At the TASK level, Al2S2Te in I41md, no. 109 shows a direction-averaged hole mass mh (harmonic mean) of 2.070 m_e.
According to DFT (r2SCAN), Ga3AlSbAs3 in Amm2 (remark: doubtful: the gap is so narrow that the bands may be inverted) has a direction-averaged hole mass mh (harmonic mean) of 0.093 m_e.
At the r2SCAN+D3(BJ)-ATM level, NaLi2VS2Se2 in Cmm2, no. 35 (remark: doubtful) shows a direction-averaged hole mass mh (harmonic mean) of 2.662 m_e.
At the DFT (r2SCAN) level, Be2Cd3SeS4 in Cm, no. 8 shows a direction-averaged hole mass mh (harmonic mean) of 0.435 m_e.
According to DFT (r2SCAN), MgSbAs in Pna21, no. 33 has a direction-averaged hole mass mh (harmonic mean) of 0.506 m_e, a highest Gamma-point phonon wavenumber of the calculated cell of 300.8 1/cm and a formation energy referenced to the Pna21 phases of MgSb2 and MgAs2 of 11.24 meV/atom.
According to AM05, GaSb4As5 in Cm (remark: doubtful) has a direction-averaged hole mass mh (harmonic mean) of 0.693 m_e.
According to DFT (r2SCAN), Cu2CoBr4 in I-42m, no. 121 has a direction-averaged hole mass mh (harmonic mean) of 1.107 m_e and a largest local magnetic moment (spin contribution) of 2.472 μ_B.
At the MS-PBEl level, CdHg2ZnS4 in P3m1, no. 156 shows a direction-averaged hole mass mh (harmonic mean) of 0.213 m_e.
According to DFT (PBEsol), BaSr2MgTe4 in Cmmm, no. 65 has a direction-averaged hole mass mh (harmonic mean) of 0.323 m_e, a Voigt–Reuss–Hill shear modulus of 20.22 GPa, an E_Hill of 51.39 GPa, a VRH Poisson's ratio of 0.271 and a longitudinal wave velocity of the polycrystalline aggregate of 3.566 km/s.
At the DFT (LDA) level, CsLiS in P4/nmm, no. 129 (remark: doubtful) shows a direction-averaged hole mass mh (harmonic mean) of 1.196 m_e.
According to DFT (LDA), Y2S2Se in Immm, no. 71 (remark: doubtful) has a direction-averaged hole mass mh (harmonic mean) of 0.626 m_e.
According to r2SCAN+rVV10, InGa4Sb5 in I-4, no. 82 has a direction-averaged hole mass mh (harmonic mean) of 0.058 m_e.
According to vdW-DF3-opt1, SnSi4Ge5 in Imm2, no. 44 (remark: doubtful: the gap is so narrow that the bands may be inverted) has a direction-averaged hole mass mh (harmonic mean) of 0.104 m_e.
According to r2SCAN+SOC, Na2MoF5 in P4/mmm (remark: not the ground state; doubtful) has a direction-averaged hole mass mh (harmonic mean) of 2.585 m_e.
At the DFT (PBEsol) level, Al2B2PAs3 in Cm, no. 8 shows a direction-averaged hole mass mh (harmonic mean) of 0.287 m_e, a Voigt–Reuss–Hill shear modulus of 61.11 GPa, an E_Hill of 151.8 GPa, a highest Gamma-point phonon wavenumber of the calculated cell of 632.0 1/cm, a VRH Poisson's ratio of 0.242 and a Vickers hardness HV from an empirical formula of 9.227 GPa.
At the DFT (LDA) level, BaCaHf2O6 in Imm2 (remark: doubtful) shows a direction-averaged hole mass mh (harmonic mean) of 2.318 m_e.